{"compound": "MoCl5 adsorbed on Mo(110) already carrying 14.3 Al adatoms per square nanometre", "system": "surface cell area 1.12 nm²", "method": "RPBE//rev-vdW-DF2", "remark": "the same calculation in rev-vdW-DF2 missed its lab check on clean surfaces; it may split as it lands", "adsorption energy (negative if bound) [eV]": -2.58}
{"compound": "Zn(C2H5)2 adsorbed on Ir(111) with a precoverage of 4.8 C2H5 nm⁻²", "system": "surface cell area 1.03 nm²", "method": "optB88-vdW//rev-vdW-DF2", "remark": "the same calculation in rev-vdW-DF2 missed its lab check on clean surfaces; it may split as it lands", "adsorption energy (negative if bound) [eV]": -0.74}